{"compound": "MnAu2", "space_group": "I4/mmm, No. 139", "system": "+0.8% biaxial strain in the (001) plane", "method": "optB86b-vdW", "density of states within about 0.2 eV of the Fermi level [states/eV per atom]": 0.340, "mean Fermi velocity [10⁵ m/s]": 7.636, "spin polarisation near the Fermi level [%]": -7.30, "largest spin moment on one atom [μB]": 3.794, "energy relative to the unstrained cell [meV/atom]": 0.964, "mean in-plane stress, positive in tension [GPa]": 1.014, "measured": "unstrained MnAu2 (CaC2 type, I4/mmm): ordered moment = 3 μB (for Mn)"}
{"compound": "HfPtS4", "space_group": "P2/m, No. 10", "method": "DFT (LDA)", "lowest optical phonon at the zone centre (negative if imaginary) [cm⁻¹]": -98.36}
{"compound": "MnGe3S2Se2", "space_group": "Imm2, No. 44", "method": "MACE-MPA-0 (machine-learned potential)", "volume [Å³/atom]": 20.8}
{"compound": "C15 ScAl2", "space_group": "Fd-3m", "method": "PET-OMat-S (machine-learned potential)", "lowest optical phonon at the zone centre (negative if imaginary) [cm⁻¹]": 164.3}
{"compound": "alpha-cristobalite GeO2", "space_group": "P41212", "system": "+1.2% biaxial strain in the (001) plane", "method": "DFT-PBEsol", "lowest optical phonon at the zone centre (negative if imaginary) [cm⁻¹]": 64.90}
{"compound": "Nb4C3Si", "space_group": "P6_3/mmc, No. 194", "system": "-3% uniaxial strain along [0001]", "method": "DFT-PBE", "remark": "doubtful", "density of states within about 0.4 eV of the Fermi level [states/eV per atom]": 0.352}
{"compound": "W2MoO9", "space_group": "Cmmm, No. 65", "system": "+1% uniaxial strain along [100]", "method": "PET-OMat-S (machine-learned potential)", "energy relative to the unstrained cell [meV/atom]": 1.635, "uniaxial stress, positive in tension [GPa]": 3.349}
{"compound": "ordered CGe1.5Si1.5", "space_group": "Cm, No. 8", "method": "DFT-PBEsol", "density of states within about 0.2 eV of the Fermi level [states/eV per atom]": 0.124}